Simulation summary

At the PBE+D3(BJ) level, the indium gallium phosphide InGa5P6 [P3m1] (remark: doubtful: it includes the strain energy of another functional's geometry) shows a heat of formation of -0.33 eV per atom.